Calculated properties

We ran LDA on 2H-TaS2 (space group P63/mmc) (remark: doubtful: it includes the strain energy of another functional's geometry) and found that its relative energy vs. the Fmm2 polymorph is -2.13 meV/atom.